Relaxed structures from a DFT study of SiF3 adsorbed on Ir(100)

They can include metastable forms and reference structures, such as a clean host or a free molecule. Learned potentials proposed many of the starting structures, and made any amorphous part.

A slab (F3Ir80Si), relaxed in rev-vdW-DF2 with the first 48 atoms held:
84
Lattice="10.9144 0 0 0 10.9144 0 0 0 25" pbc="T T F"
Ir 0 0 6
Ir 2.729 0 6
Ir 5.457 0 6
Ir 8.186 0 6
Ir 0 2.729 6
Ir 2.729 2.729 6
Ir 5.457 2.729 6
Ir 8.186 2.729 6
Ir 0 5.457 6
Ir 2.729 5.457 6
Ir 5.457 5.457 6
Ir 8.186 5.457 6
Ir 0 8.186 6
Ir 2.729 8.186 6
Ir 5.457 8.186 6
Ir 8.186 8.186 6
Ir 1.364 1.364 7.929
Ir 4.093 1.364 7.929
Ir 6.822 1.364 7.929
Ir 9.55 1.364 7.929
Ir 1.364 4.093 7.929
Ir 4.093 4.093 7.929
Ir 6.822 4.093 7.929
Ir 9.55 4.093 7.929
Ir 1.364 6.822 7.929
Ir 4.093 6.822 7.929
Ir 6.822 6.822 7.929
Ir 9.55 6.822 7.929
Ir 1.364 9.55 7.929
Ir 4.093 9.55 7.929
Ir 6.822 9.55 7.929
Ir 9.55 9.55 7.929
Ir 0 0 9.859
Ir 2.729 0 9.859
Ir 5.457 0 9.859
Ir 8.186 0 9.859
Ir 0 2.729 9.859
Ir 2.729 2.729 9.859
Ir 5.457 2.729 9.859
Ir 8.186 2.729 9.859
Ir 0 5.457 9.859
Ir 2.729 5.457 9.859
Ir 5.457 5.457 9.859
Ir 8.186 5.457 9.859
Ir 0 8.186 9.859
Ir 2.729 8.186 9.859
Ir 5.457 8.186 9.859
Ir 8.186 8.186 9.859
Ir 1.366 1.361 11.821
Ir 4.091 1.362 11.821
Ir 6.822 1.365 11.817
Ir 9.549 1.365 11.816
Ir 1.365 4.096 11.821
Ir 4.092 4.095 11.821
Ir 6.821 4.093 11.817
Ir 9.55 4.093 11.817
Ir 1.361 6.819 11.825
Ir 4.096 6.818 11.825
Ir 6.819 6.823 11.821
Ir 9.553 6.823 11.821
Ir 6.819 9.549 11.821
Ir 9.553 9.548 11.821
Ir 1.362 9.552 11.825
Ir 4.095 9.553 11.825
Ir 2.726 0.008 13.645
Ir 5.464 0.006 13.641
Ir 8.186 0 13.64
Ir 10.908 0.006 13.641
Ir 0 2.728 13.64
Ir 2.728 2.73 13.64
Ir 5.457 2.728 13.64
Ir 8.185 2.729 13.638
Ir 2.726 5.452 13.643
Ir 5.463 5.451 13.642
Ir 8.186 5.457 13.64
Ir 10.909 5.45 13.641
Ir 5.462 8.188 13.643
Ir 8.184 8.186 13.64
Ir 10.906 8.188 13.645
Ir 2.73 8.185 13.683
Si 2.719 8.199 16.026
F 3.728 7.154 16.698
F 1.283 7.856 16.654
F 3.112 9.622 16.654

A slab (F3Ir80Si), relaxed in rev-vdW-DF2 with the first 48 atoms held:
84
Lattice="10.9144 0 0 0 10.9144 0 0 0 25" pbc="T T F"
Ir 0 0 6
Ir 2.729 0 6
Ir 5.457 0 6
Ir 8.186 0 6
Ir 0 2.729 6
Ir 2.729 2.729 6
Ir 5.457 2.729 6
Ir 8.186 2.729 6
Ir 0 5.457 6
Ir 2.729 5.457 6
Ir 5.457 5.457 6
Ir 8.186 5.457 6
Ir 0 8.186 6
Ir 2.729 8.186 6
Ir 5.457 8.186 6
Ir 8.186 8.186 6
Ir 1.364 1.364 7.929
Ir 4.093 1.364 7.929
Ir 6.822 1.364 7.929
Ir 9.55 1.364 7.929
Ir 1.364 4.093 7.929
Ir 4.093 4.093 7.929
Ir 6.822 4.093 7.929
Ir 9.55 4.093 7.929
Ir 1.364 6.822 7.929
Ir 4.093 6.822 7.929
Ir 6.822 6.822 7.929
Ir 9.55 6.822 7.929
Ir 1.364 9.55 7.929
Ir 4.093 9.55 7.929
Ir 6.822 9.55 7.929
Ir 9.55 9.55 7.929
Ir 0 0 9.859
Ir 2.729 0 9.859
Ir 5.457 0 9.859
Ir 8.186 0 9.859
Ir 0 2.729 9.859
Ir 2.729 2.729 9.859
Ir 5.457 2.729 9.859
Ir 8.186 2.729 9.859
Ir 0 5.457 9.859
Ir 2.729 5.457 9.859
Ir 5.457 5.457 9.859
Ir 8.186 5.457 9.859
Ir 0 8.186 9.859
Ir 2.729 8.186 9.859
Ir 5.457 8.186 9.859
Ir 8.186 8.186 9.859
Ir 1.366 1.361 11.821
Ir 4.091 1.361 11.821
Ir 6.822 1.365 11.816
Ir 9.55 1.365 11.816
Ir 1.365 4.096 11.821
Ir 4.092 4.096 11.821
Ir 6.822 4.093 11.817
Ir 9.55 4.093 11.817
Ir 1.361 6.819 11.825
Ir 4.096 6.819 11.825
Ir 6.819 6.823 11.821
Ir 9.553 6.823 11.821
Ir 6.819 9.549 11.821
Ir 9.553 9.549 11.821
Ir 1.362 9.553 11.825
Ir 4.095 9.553 11.825
Ir 2.729 0.009 13.645
Ir 5.464 0.006 13.641
Ir 8.186 0 13.639
Ir 10.908 0.006 13.641
Ir 0 2.728 13.64
Ir 2.729 2.731 13.64
Ir 5.457 2.728 13.64
Ir 8.186 2.729 13.638
Ir 2.729 5.453 13.642
Ir 5.463 5.451 13.641
Ir 8.186 5.457 13.64
Ir 10.909 5.451 13.641
Ir 5.464 8.189 13.643
Ir 8.186 8.186 13.64
Ir 10.908 8.189 13.643
Ir 2.729 8.184 13.683
Si 2.732 8.189 16.025
F 2.724 9.669 16.647
F 1.464 7.459 16.68
F 4.009 7.474 16.677

A slab (F3Ir80Si), relaxed in rev-vdW-DF2 with the first 48 atoms held:
84
Lattice="10.9144 0 0 0 10.9144 0 0 0 25" pbc="T T F"
Ir 0 0 6
Ir 2.729 0 6
Ir 5.457 0 6
Ir 8.186 0 6
Ir 0 2.729 6
Ir 2.729 2.729 6
Ir 5.457 2.729 6
Ir 8.186 2.729 6
Ir 0 5.457 6
Ir 2.729 5.457 6
Ir 5.457 5.457 6
Ir 8.186 5.457 6
Ir 0 8.186 6
Ir 2.729 8.186 6
Ir 5.457 8.186 6
Ir 8.186 8.186 6
Ir 1.364 1.364 7.929
Ir 4.093 1.364 7.929
Ir 6.822 1.364 7.929
Ir 9.55 1.364 7.929
Ir 1.364 4.093 7.929
Ir 4.093 4.093 7.929
Ir 6.822 4.093 7.929
Ir 9.55 4.093 7.929
Ir 1.364 6.822 7.929
Ir 4.093 6.822 7.929
Ir 6.822 6.822 7.929
Ir 9.55 6.822 7.929
Ir 1.364 9.55 7.929
Ir 4.093 9.55 7.929
Ir 6.822 9.55 7.929
Ir 9.55 9.55 7.929
Ir 0 0 9.859
Ir 2.729 0 9.859
Ir 5.457 0 9.859
Ir 8.186 0 9.859
Ir 0 2.729 9.859
Ir 2.729 2.729 9.859
Ir 5.457 2.729 9.859
Ir 8.186 2.729 9.859
Ir 0 5.457 9.859
Ir 2.729 5.457 9.859
Ir 5.457 5.457 9.859
Ir 8.186 5.457 9.859
Ir 0 8.186 9.859
Ir 2.729 8.186 9.859
Ir 5.457 8.186 9.859
Ir 8.186 8.186 9.859
Ir 1.364 1.364 11.816
Ir 4.095 1.367 11.821
Ir 6.819 1.367 11.821
Ir 9.551 1.364 11.816
Ir 1.367 4.094 11.821
Ir 4.091 4.09 11.825
Ir 6.824 4.09 11.825
Ir 9.547 4.094 11.821
Ir 1.367 6.82 11.821
Ir 4.09 6.825 11.825
Ir 6.825 6.824 11.825
Ir 9.548 6.82 11.821
Ir 4.094 9.548 11.821
Ir 6.821 9.547 11.821
Ir 1.364 9.55 11.817
Ir 9.55 9.55 11.817
Ir 0 0 13.638
Ir 2.729 0.001 13.64
Ir 8.186 0 13.64
Ir 0 2.729 13.639
Ir 2.722 2.723 13.641
Ir 5.458 2.72 13.645
Ir 8.192 2.723 13.641
Ir 0.001 5.457 13.64
Ir 2.723 5.454 13.643
Ir 8.193 5.454 13.644
Ir 0 8.186 13.64
Ir 2.723 8.192 13.642
Ir 5.458 8.19 13.642
Ir 8.191 8.192 13.641
Ir 5.457 10.912 13.64
Ir 5.457 5.459 13.683
Si 5.458 5.457 16.026
F 5.316 3.986 16.651
F 6.8 6.051 16.671
F 4.267 6.303 16.684

A slab (F3Ir80Si), relaxed in rev-vdW-DF2 with the first 48 atoms held:
84
Lattice="10.9144 0 0 0 10.9144 0 0 0 25" pbc="T T F"
Ir 0 0 6
Ir 2.729 0 6
Ir 5.457 0 6
Ir 8.186 0 6
Ir 0 2.729 6
Ir 2.729 2.729 6
Ir 5.457 2.729 6
Ir 8.186 2.729 6
Ir 0 5.457 6
Ir 2.729 5.457 6
Ir 5.457 5.457 6
Ir 8.186 5.457 6
Ir 0 8.186 6
Ir 2.729 8.186 6
Ir 5.457 8.186 6
Ir 8.186 8.186 6
Ir 1.364 1.364 7.929
Ir 4.093 1.364 7.929
Ir 6.822 1.364 7.929
Ir 9.55 1.364 7.929
Ir 1.364 4.093 7.929
Ir 4.093 4.093 7.929
Ir 6.822 4.093 7.929
Ir 9.55 4.093 7.929
Ir 1.364 6.822 7.929
Ir 4.093 6.822 7.929
Ir 6.822 6.822 7.929
Ir 9.55 6.822 7.929
Ir 1.364 9.55 7.929
Ir 4.093 9.55 7.929
Ir 6.822 9.55 7.929
Ir 9.55 9.55 7.929
Ir 0 0 9.859
Ir 2.729 0 9.859
Ir 5.457 0 9.859
Ir 8.186 0 9.859
Ir 0 2.729 9.859
Ir 2.729 2.729 9.859
Ir 5.457 2.729 9.859
Ir 8.186 2.729 9.859
Ir 0 5.457 9.859
Ir 2.729 5.457 9.859
Ir 5.457 5.457 9.859
Ir 8.186 5.457 9.859
Ir 0 8.186 9.859
Ir 2.729 8.186 9.859
Ir 5.457 8.186 9.859
Ir 8.186 8.186 9.859
Ir 1.363 1.362 11.821
Ir 4.093 1.364 11.817
Ir 6.821 1.365 11.816
Ir 9.551 1.361 11.82
Ir 1.363 4.095 11.821
Ir 4.093 4.092 11.816
Ir 6.821 4.092 11.816
Ir 9.552 4.096 11.821
Ir 1.367 6.819 11.825
Ir 4.09 6.822 11.82
Ir 6.825 6.823 11.821
Ir 9.548 6.819 11.825
Ir 4.091 9.549 11.821
Ir 6.824 9.548 11.821
Ir 1.367 9.553 11.825
Ir 9.547 9.553 11.824
Ir 2.735 0.006 13.641
Ir 5.457 0 13.64
Ir 8.18 0.007 13.641
Ir 10.912 0.005 13.642
Ir 0 2.727 13.64
Ir 2.729 2.729 13.64
Ir 5.457 2.728 13.638
Ir 8.186 2.729 13.639
Ir 10.912 5.449 13.644
Ir 2.735 5.452 13.641
Ir 5.457 5.457 13.639
Ir 8.18 5.451 13.64
Ir 2.734 8.183 13.642
Ir 5.456 8.186 13.64
Ir 8.178 8.183 13.644
Ir 0.001 8.188 13.682
Si 0 8.203 16.025
F 0.316 6.767 16.665
F 9.505 8.636 16.659
F 1.074 9.196 16.679

A slab (F3Ir80Si), relaxed in rev-vdW-DF2 with the first 48 atoms held:
84
Lattice="10.9144 0 0 0 10.9144 0 0 0 25" pbc="T T F"
Ir 0 0 6
Ir 2.729 0 6
Ir 5.457 0 6
Ir 8.186 0 6
Ir 0 2.729 6
Ir 2.729 2.729 6
Ir 5.457 2.729 6
Ir 8.186 2.729 6
Ir 0 5.457 6
Ir 2.729 5.457 6
Ir 5.457 5.457 6
Ir 8.186 5.457 6
Ir 0 8.186 6
Ir 2.729 8.186 6
Ir 5.457 8.186 6
Ir 8.186 8.186 6
Ir 1.364 1.364 7.929
Ir 4.093 1.364 7.929
Ir 6.822 1.364 7.929
Ir 9.55 1.364 7.929
Ir 1.364 4.093 7.929
Ir 4.093 4.093 7.929
Ir 6.822 4.093 7.929
Ir 9.55 4.093 7.929
Ir 1.364 6.822 7.929
Ir 4.093 6.822 7.929
Ir 6.822 6.822 7.929
Ir 9.55 6.822 7.929
Ir 1.364 9.55 7.929
Ir 4.093 9.55 7.929
Ir 6.822 9.55 7.929
Ir 9.55 9.55 7.929
Ir 0 0 9.859
Ir 2.729 0 9.859
Ir 5.457 0 9.859
Ir 8.186 0 9.859
Ir 0 2.729 9.859
Ir 2.729 2.729 9.859
Ir 5.457 2.729 9.859
Ir 8.186 2.729 9.859
Ir 0 5.457 9.859
Ir 2.729 5.457 9.859
Ir 5.457 5.457 9.859
Ir 8.186 5.457 9.859
Ir 0 8.186 9.859
Ir 2.729 8.186 9.859
Ir 5.457 8.186 9.859
Ir 8.186 8.186 9.859
Ir 1.364 1.364 11.816
Ir 4.095 1.367 11.821
Ir 6.82 1.367 11.821
Ir 9.55 1.364 11.817
Ir 1.367 4.095 11.821
Ir 4.091 4.091 11.825
Ir 6.824 4.09 11.825
Ir 9.547 4.094 11.82
Ir 1.367 6.82 11.821
Ir 4.09 6.824 11.825
Ir 6.825 6.825 11.825
Ir 9.548 6.821 11.821
Ir 4.094 9.547 11.82
Ir 6.821 9.548 11.821
Ir 1.364 9.55 11.817
Ir 9.55 9.55 11.817
Ir 0 0 13.638
Ir 2.729 0 13.64
Ir 8.186 0 13.64
Ir 0 2.729 13.64
Ir 2.722 2.722 13.641
Ir 5.455 2.721 13.645
Ir 8.192 2.723 13.641
Ir 2.721 5.455 13.645
Ir 8.191 5.455 13.643
Ir 10.913 5.457 13.64
Ir 0 8.186 13.64
Ir 2.723 8.193 13.641
Ir 5.455 8.191 13.643
Ir 8.192 8.192 13.642
Ir 5.457 10.913 13.64
Ir 5.458 5.458 13.683
Si 5.454 5.458 16.026
F 5.824 4.031 16.66
F 4.028 5.831 16.657
F 6.486 6.488 16.688
